DFT results

At the AM05 level, LiBiPb2O6 (R3) shows a calculated band gap of 0.8 eV.
According to DFT-PBEsol, Ge5Si9 (R3m, rhombohedral) (biaxially strained by -4.5% in the (0001) plane) has a calculated band gap of 0.0 eV.
According to DFT-PBEsol, copper(II) selenate (Cmcm, orthorhombic) has a calculated band gap of 0.0 eV.
According to DFT-PBE, Pt3NiSi4 (Pm, monoclinic) has a calculated band gap of 0.0 eV.
According to vdW-DF-C09, LiSiNO (Pca2_1, orthorhombic) (-2.4% uniaxial deformation along [010]) has a calculated band gap of 5.5 eV.
At the DFT-PBE level, anti-Ruddlesden-Popper Sr4Sb2O (I4/mmm, tetragonal) shows a calculated band gap of 1.0 eV.
According to DFT (LDA), 1T-tin(IV) selenide has a calculated band gap of 0.2 eV. When it is measured, the band gap is 1.02 eV.
At the revPBE level, titanium mononitride (+1.5% axial strain along [111] at fixed cross-section) shows a calculated band gap of 0.0 eV. As measured, unstrained TiN (rock-salt (B1), Fm-3m) has a band gap of 0 eV (a metal, no gap).